Q: What does HSE12s give for a (001) slab of Ni8SnAs2 (nickel tin arsenide) in No. 2 (slab thickness = 18.0 Å) (remark: doubtful: it includes the strain energy of another functional's geometry)?
A: The surface energy is 1.67 J/m².

Task: estimate the PET-OMat-S (machine-learned potential) result for a (010) slab of TiWO5 (titanium tungsten oxide) in No. 8 (slab thickness = 7.6 Å).
Answer: surface energy 0.51 J/m²

Task: estimate the PET-OMAD-S (machine-learned potential) result for a (110) slab of MgHfZrPd intermetallic in No. 99 (slab thickness = 13.8 Å).
Answer: surface energy 1.51 J/m²

Q: What does vdW-DF2 give for the (11-20) surface of HfZrO in P3m1 (8.1 Å film) (remark: doubtful: it includes the strain energy of another functional's geometry)?
A: The surface energy is 1.70 J/m².

Task: estimate the PBEsol result for a (111) slab of Hf3Si (hafnium silicide) in No. 221 (slab thickness = 7.3 Å).
Answer: surface energy 1.81 J/m²

Q: What does HSE06 give for a (0001) slab of Hf6In2N (hafnium indium nitride) in No. 164 (slab thickness = 5.1 Å) (remark: doubtful: it includes the strain energy of another functional's geometry)?
A: The surface energy is 1.79 J/m².

Q: What does PBEsol give for a (100) slab of BaMg2Si2 (barium magnesium silicide) in No. 139 (slab thickness = 6.9 Å)?
A: The surface energy is 1.00 J/m².

Q: What does PBEsol give for a (001) slab of AgIn4 intermetallic in No. 87 (slab thickness = 4.9 Å)?
A: The surface energy is 0.48 J/m².

Q: What does r2SCAN+SOC give for the (110) surface of HgF2 in Fm-3m (15.7 Å film) (remark: doubtful: it includes the strain energy of another functional's geometry)?
A: The surface energy is 0.52 J/m².

Q: What does r2SCAN+SOC give for the (001) surface of Ta2Al in I41/amd (19.4 Å film)?
A: The surface energy is 2.25 J/m².

Task: estimate the HSE06 result for a (001) slab of Au6Cu5 intermetallic in No. 71 (slab thickness = 11.8 Å) (remark: doubtful: it includes the strain energy of another functional's geometry).
Answer: surface energy 1.03 J/m²

Q: What does HSE12s give for the (010) surface of CaNb2O6 in C2/m (3.8 Å film) (remark: doubtful: it includes the strain energy of another functional's geometry)?
A: The surface energy is 0.79 J/m².

Task: estimate the PBEsol result for a (110) slab of Ag4Cu intermetallic in No. 123 (slab thickness = 8.1 Å).
Answer: surface energy 1.19 J/m²

Task: estimate the r²SCAN result for a (10-10) slab of Ti6PtTe2 (titanium platinum telluride) in No. 189 (slab thickness = 12.5 Å).
Answer: surface energy 1.34 J/m²

Task: estimate the PBEsol result for the (010) surface of MgCd2SSe2 in Imm2 (12.6 Å film).
Answer: surface energy 0.35 J/m²

Q: What does HSE06 give for a (001) slab of Ba2TaN3 (barium tantalum nitride) in No. 15 (slab thickness = 13.2 Å)?
A: The surface energy is 0.69 J/m².

Q: What does r2SCAN+rVV10+SOC give for a (100) slab of IrBiS (iridium bismuth sulfide) in No. 29 (slab thickness = 6.1 Å) (remark: doubtful: it includes the strain energy of another functional's geometry)?
A: The surface energy is 1.10 J/m².

Q: What does r²SCAN give for a (110) slab of Y5Ag intermetallic in No. 123 (slab thickness = 7.5 Å)?
A: The surface energy is 0.97 J/m².

Q: What does r²SCAN give for the (10-10) surface of IrF3 in R-3c (5.7 Å film)?
A: The surface energy is 1.57 J/m².

Task: estimate the vdW-DF3-opt2 result for a (11-20) slab of Ge2SeTe in No. 160 (slab thickness = 8.2 Å) (remark: doubtful: it includes the strain energy of another functional's geometry).
Answer: surface energy 0.44 J/m²

Task: estimate the optB88-vdW result for a (11-20) slab of ZrNbCAs in No. 164 (slab thickness = 8.4 Å) (remark: doubtful: it includes the strain energy of another functional's geometry).
Answer: surface energy 2.35 J/m²

Task: estimate the PBEsol result for the (010) surface of Cs2PdSb2 in Cmcm (15.1 Å film).
Answer: surface energy 0.15 J/m²

Q: What does r²SCAN give for a (010) slab of LaYFe2CGe2 in No. 8 (slab thickness = 8.0 Å) (remark: doubtful)?
A: The surface energy is 1.56 J/m².

Task: estimate the SevenNet-0 (machine-learned potential) result for the (010) surface of ZrTiNbN3 in C2/c (4.7 Å film).
Answer: surface energy 2.16 J/m²